DFT results

We ran r2SCAN+rVV10 on the reaction Si-O + CH3OH → Si-OCH3 + H-O of one molecule with one Si-O bond in glassy phosphosilicate network of composition Si32P4O74 with 0.125 P atoms per Si (in the activated complex for reaction at Si in 4-fold O coordination, cleaving a typical 1.61 Å bond to O that links 2 Si at an angle of 132°) (remark: the glass is a bond-switching model) and found that its imaginary wavenumber with the rest of the glass held still is 597 cm-1, its distance from the attacked Si to the leaving O is 1.89 Å, its distance from the attacked Si to the molecule's O is 1.80 Å, its distance from the molecule's O to the transferred H is 1.37 Å and its distance from the leaving O to the transferred H is 1.10 Å. We ran r2SCAN+rVV10 on the reaction S-S + NH3 → S-NH2 + H-S of one molecule with one S-S bond in amorphous GeS2 (at one 2.06 Å bond picked as typical, with the attacked S bonded to 2 S, and the leaving S to 1 S and 1 Ge at an angle of 96° to the bond, at the transition state) (remark: a learned potential made the glass) and found that its imaginary wavenumber with the rest of the glass held still is 688 cm-1, its distance from the attacked S to the leaving S is 3.17 Å, its distance from the attacked S to the molecule's N is 1.73 Å, its distance from the molecule's N to the transferred H is 1.38 Å and its distance from the leaving S to the transferred H is 1.55 Å.